First-principles data

Formula & Space group & Case & Functional & Density of states within about 0.2 eV of the Fermi level [states/eV per atom] \\
\hline
PdNiGe2 & P21/m & (010) surface, 3.6 Å film & PW91 & 0.623 \\